We ran transition-state theory on PBEsol with r²SCAN+rVV10's prefactor on a single Ir adatom on the Cu(111) surface (remark: the same calculation in r2SCAN+rVV10 missed its lab check on barriers; only a scale, as the barrier is under 3 kT) and found that its single-path hopping rate in the most favourable direction at 100 °C is 1e+11 s⁻¹, its single-path hopping rate in the most favourable direction at 250 °C is 2.3e+11 s⁻¹ and its single-path hopping rate in the most favourable direction at 400 °C is 3.6e+11 s⁻¹.
We ran transition-state theory on r²SCAN+rVV10 on one W adatom on W(110) with substitutional Zn at x = 0.25 in the first atomic layer (remark: not checked against measurements; the added element's arrangement is assumed) and found that its single-path hopping rate in the most favourable direction at 25 °C is 1.2e-19 s⁻¹, its single-path hopping rate in the most favourable direction at 100 °C is 2.3e-13 s⁻¹, its single-path hopping rate in the most favourable direction at 250 °C is 3.4e-06 s⁻¹ and its single-path hopping rate in the most favourable direction at 400 °C is 0.032 s⁻¹.
When an isolated W adatom on W-doped Mo(110) (25% substitution in the first layer) is calculated with transition-state theory on PBEsol with r²SCAN+rVV10's prefactor (remark: not checked against measurements; the added element's arrangement is assumed), the single-path hopping rate in the most favourable direction at 25 °C is 0.055 s⁻¹, the single-path hopping rate in the most favourable direction at 100 °C is 27 s⁻¹, the single-path hopping rate in the most favourable direction at 250 °C is 33000 s⁻¹ and the single-path hopping rate in the most favourable direction at 400 °C is 1.6e+06 s⁻¹.
When a single ruthenium adatom on two pseudomorphic layers of Au on Ru(0001) is calculated with transition-state theory on PBEsol with r²SCAN+rVV10's prefactor (remark: not checked against measurements; the adatom is metastable, as it's lower once it enters or rearranges the surface; the added element's arrangement is assumed), the single-path hopping rate in the most favourable direction at 25 °C is 1.9e+07 s⁻¹, the single-path hopping rate in the most favourable direction at 100 °C is 2e+08 s⁻¹, the single-path hopping rate in the most favourable direction at 250 °C is 2.9e+09 s⁻¹ and the single-path hopping rate in the most favourable direction at 400 °C is 1.3e+10 s⁻¹.
We ran transition-state theory on RPBE on a single F adatom on the Co(0001) surface (remark: the same calculation in r2SCAN+rVV10 missed its lab check on barriers; only a scale, as the barrier is under 3 kT) and found that its single-path hopping rate in the most favourable direction at 400 °C is 2.7e+11 s⁻¹.
When an adsorbed Mo monomer on a pseudomorphic Ru double layer on Ir(111) is calculated with transition-state theory on RPBE with r²SCAN+rVV10's prefactor (remark: not checked against measurements; the added element's arrangement is assumed), the single-path hopping rate in the most favourable direction at 25 °C is 2800 s⁻¹, the single-path hopping rate in the most favourable direction at 100 °C is 180000 s⁻¹, the single-path hopping rate in the most favourable direction at 250 °C is 2.1e+07 s⁻¹ and the single-path hopping rate in the most favourable direction at 400 °C is 2.9e+08 s⁻¹.
We ran transition-state theory on PBEsol with r²SCAN+rVV10's prefactor on a single Au adatom on Si(100)-(2×1), with one Cl on each dimer atom (remark: the same calculation in r2SCAN+rVV10 missed its lab check on barriers; it lies within the top layers, so is no ordinary adatom) and found that its single-path hopping rate in the most favourable direction at 25 °C is 7.6e+06 s⁻¹, its single-path hopping rate in the most favourable direction at 100 °C is 7.5e+07 s⁻¹, its single-path hopping rate in the most favourable direction at 250 °C is 1e+09 s⁻¹ and its single-path hopping rate in the most favourable direction at 400 °C is 4.4e+09 s⁻¹.